Simulation summary

[SevenNet-l3i5 (machine-learned potential)] CsNaLaRuO₆ (F4̄3m): volume = 16.2 Å³/atom
[GGA-PBEsol] Sn₃SiGe₂N₈ (Cm): volume = 11.3 Å³/atom
[PET-OMat-S (machine-learned potential)] Pt8Ga (I4/mmm): volume = 15.5 Å³/atom
[GGA-PBEsol] BaSrCdAs₂ (Cmc2₁): volume = 29.4 Å³/atom